DFT results

HSE06 + SOC run on BiCuP2Se6 in R-3, electrons finished: S at carrier concentration 1e+18 cm⁻³ and T = 300 K = -442 μV/K, S at carrier concentration 1e+19 cm⁻³ and T = 300 K = -265 μV/K, S at carrier concentration 1e+20 cm⁻³ and T = 300 K = -151 μV/K, S at carrier concentration 1e+21 cm⁻³ and T = 300 K = -38 μV/K
r²SCAN + SOC run on OsSbSe in P21/c, free carriers (electrons) (remark: The undoped crystal's own electrons and holes change the coefficient by 10 μV/K or more up to 10¹⁸ per cm³ at 900 K, and the second set's often at heavier doping and lower temperature too. Those values hang on the gap, and on giving electrons and holes the same relaxation time. r2SCAN usually makes a gap too narrow. HSE06 gives these bands a gap of 1.63 eV) finished: S at carrier concentration 1e+18 cm⁻³ and T = 300 K = -659 μV/K, S at carrier concentration 1e+19 cm⁻³ and T = 300 K = -462 μV/K, S at carrier concentration 1e+20 cm⁻³ and T = 300 K = -283 μV/K, S at carrier concentration 1e+21 cm⁻³ and T = 300 K = -143 μV/K
r²SCAN + SOC run on Hf3ZrO8 in I-42m, free carriers (electrons) finished: S at carrier concentration 1e+18 cm⁻³ and T = 300 K = -586 μV/K, S at carrier concentration 1e+19 cm⁻³ and T = 300 K = -392 μV/K, S at carrier concentration 1e+20 cm⁻³ and T = 300 K = -226 μV/K, S at carrier concentration 1e+21 cm⁻³ and T = 300 K = -98 μV/K
r²SCAN + SOC run on Cu2Al2Te3S in C2, valence-band holes finished: S at carrier concentration 1e+18 cm⁻³ and T = 300 K = 420 μV/K, S at carrier concentration 1e+19 cm⁻³ and T = 300 K = 232 μV/K, S at carrier concentration 1e+20 cm⁻³ and T = 300 K = 100 μV/K, S at carrier concentration 1e+21 cm⁻³ and T = 300 K = 61 μV/K
r²SCAN + SOC run on MgAgSb in F-43m, holes (remark: The undoped crystal's own electrons and holes change the coefficient by 10 μV/K or more up to 10²¹ per cm³ at 300 K, up to 10²¹ at 600 K and up to 10²¹ at 900 K, and the second set's often at heavier doping and lower temperature too. Those values hang on the overlap, and on giving electrons and holes the same relaxation time. r2SCAN can close a real gap. HSE06 gives these bands no gap) finished: S at carrier concentration 1e+18 cm⁻³ and T = 300 K = 0 μV/K, S at carrier concentration 1e+19 cm⁻³ and T = 300 K = 1 μV/K, S at carrier concentration 1e+20 cm⁻³ and T = 300 K = 2 μV/K, S at carrier concentration 1e+21 cm⁻³ and T = 300 K = 8 μV/K
r²SCAN + SOC run on Ba3Ir(CN)3 in P63/m, valence-band holes (remark: The undoped crystal's own electrons and holes change the coefficient by 10 μV/K or more up to 10¹⁸ per cm³ at 600 K and up to 10¹⁹ at 900 K, and the second set's often at heavier doping and lower temperature too. Those values, of which some even have their sign reversed, hang on the gap, and on giving electrons and holes the same relaxation time. r2SCAN usually makes a gap too narrow. HSE06 gives these bands a gap of 1.15 eV) finished: S at carrier concentration 1e+18 cm⁻³ and T = 300 K = 684 μV/K, S at carrier concentration 1e+19 cm⁻³ and T = 300 K = 485 μV/K, S at carrier concentration 1e+20 cm⁻³ and T = 300 K = 287 μV/K, S at carrier concentration 1e+21 cm⁻³ and T = 300 K = 91 μV/K
HSE06 + SOC run on ScInO3 in R-3, free carriers (electrons) finished: S at carrier concentration 1e+18 cm⁻³ and T = 300 K = -389 μV/K, S at carrier concentration 1e+19 cm⁻³ and T = 300 K = -200 μV/K, S at carrier concentration 1e+20 cm⁻³ and T = 300 K = -62 μV/K
r²SCAN + SOC run on AuAlS2 in P63/mmc, valence-band holes finished: S at carrier concentration 1e+18 cm⁻³ and T = 300 K = 636 μV/K, S at carrier concentration 1e+19 cm⁻³ and T = 300 K = 438 μV/K, S at carrier concentration 1e+20 cm⁻³ and T = 300 K = 245 μV/K, S at carrier concentration 1e+21 cm⁻³ and T = 300 K = 100 μV/K
r²SCAN + SOC run on Zn2Ta2O7 in C2/m, valence-band holes finished: S at carrier concentration 1e+18 cm⁻³ and T = 300 K = 704 μV/K, S at carrier concentration 1e+19 cm⁻³ and T = 300 K = 506 μV/K, S at carrier concentration 1e+20 cm⁻³ and T = 300 K = 309 μV/K, S at carrier concentration 1e+21 cm⁻³ and T = 300 K = 130 μV/K
r²SCAN + SOC run on Al(SO4)F in C2/c, free carriers (electrons) finished: S at carrier concentration 1e+18 cm⁻³ and T = 300 K = -412 μV/K, S at carrier concentration 1e+19 cm⁻³ and T = 300 K = -221 μV/K, S at carrier concentration 1e+20 cm⁻³ and T = 300 K = -73 μV/K
HSE06 + SOC run on Sr2MgP2 in Cmc21, free carriers (electrons) finished: S at carrier concentration 1e+18 cm⁻³ and T = 300 K = -400 μV/K, S at carrier concentration 1e+19 cm⁻³ and T = 300 K = -209 μV/K, S at carrier concentration 1e+20 cm⁻³ and T = 300 K = -67 μV/K, S at carrier concentration 1e+21 cm⁻³ and T = 300 K = -32 μV/K
r²SCAN + SOC run on chalcopyrite AgInTe2, free carriers (electrons) (remark: The undoped crystal's own electrons and holes change the coefficient by 10 μV/K or more up to 10¹⁸ per cm³ at 900 K, and the second set's often at heavier doping and lower temperature too. Those values hang on the gap, and on giving electrons and holes the same relaxation time. r2SCAN usually makes a gap too narrow. HSE06 gives these bands a gap of 0.79 eV) finished: S at carrier concentration 1e+18 cm⁻³ and T = 300 K = -153 μV/K, S at carrier concentration 1e+19 cm⁻³ and T = 300 K = -51 μV/K